Simulation summary

hexagonal W2Rh3Co3 [P-6m2], neutral vacancy on the W sublattice (VW) (site 1 of 2), supercell size: 24 atoms | GGA-PBEsol | density of states N(E) averaged over approximately E_F ± 0.4 eV 1.084 states/eV per atom | spin polarization around the Fermi energy -1.92 % | total spin moment per cell 1.501 μB | highest spin moment of any atom 0.184 μB
orthorhombic Y5Pd2Ag [Fmmm], neutral vacancy on the Y sublattice (VY) (3-fold site), supercell size: 32 atoms | GGA-PBEsol | density of states N(E) averaged over approximately E_F ± 0.4 eV 1.112 states/eV per atom
monoclinic SrMg4In8 [C2/m] | r2SCAN meta-GGA | density of states N(E) averaged over approximately E_F ± 0.4 eV 0.391 states/eV per atom
tetragonal Ba2Pd4AuSn3 [P-4m2], neutral vacancy on the Sn sublattice (VSn) (4-fold site), supercell size: 40 atoms | r2SCAN+SOC | density of states N(E) averaged over approximately E_F ± 0.4 eV 0.487 states/eV per atom
monoclinic ordered Sr0.5Ca1.5Pd2CuGe3 [Cm] | vdW-DF2 | density of states N(E) averaged over approximately E_F ± 0.4 eV 0.550 states/eV per atom
rhombohedral AgCu6 [R-3], Ag-site In (InAg), 1 in every 4 substituted | r2SCAN meta-GGA | density of states N(E) averaged over approximately E_F ± 0.4 eV 0.280 states/eV per atom
D019 WCo3 | PBEsol+SOC | density of states N(E) averaged over approximately E_F ± 0.4 eV 0.841 states/eV per atom | highest spin moment of any atom 0.315 μB | highest atom-resolved orbital moment m_L in absolute value 0.012 μB
trigonal YPtPdIn [P-3m1], neutral Y on the In site (YIn) (next to 6 Pd), supercell size: 32 atoms | GGA-PBEsol | density of states N(E) averaged over approximately E_F ± 0.4 eV 0.507 states/eV per atom
Zr5Pt3 [P63/mcm], Mo substituting for Zr (8-fold site), 1 in 20 | r2SCAN+rVV10+SOC | density of states N(E) averaged over approximately E_F ± 0.4 eV 0.837 states/eV per atom
cubic Zr6AgIn [Pm-3] | GGA-PBEsol | density of states N(E) averaged over approximately E_F ± 0.4 eV 0.956 states/eV per atom
tetragonal Hf2TiTaN [P4/mmm], neutral vacancy on the Ta sublattice (VTa), supercell size: 40 atoms | SCAN+rVV10 | density of states N(E) averaged over approximately E_F ± 0.4 eV 0.710 states/eV per atom
Sr2Au4ZnSi3 [P-4m2], neutral Sr vacancy, 30-atom cell | HSE06 hybrid DFT | density of states N(E) averaged over approximately E_F ± 0.4 eV 0.323 states/eV per atom
rhombohedral YNiCuZn [R3m], neutral vacancy on the Zn sublattice (VZn), supercell size: 32 atoms | HISS | density of states N(E) averaged over approximately E_F ± 0.4 eV 0.407 states/eV per atom
TaMoSe3Te [Pmm2], neutral Te vacancy, 24-atom cell | r2SCAN+rVV10 (remark: doubtful: the cells may differ in a second way, such as a distortion that only some of them made, so their differences needn't come from the stated change) | density of states N(E) averaged over approximately E_F ± 0.4 eV 0.459 states/eV per atom
tetragonal Cs4O5At [I4] | DFT-LDA | density of states N(E) averaged over approximately E_F ± 0.4 eV 0.293 states/eV per atom
orthorhombic Sc4SbTe3 [Cmmm] | r2SCAN+SOC | density of states N(E) averaged over approximately E_F ± 0.4 eV 0.675 states/eV per atom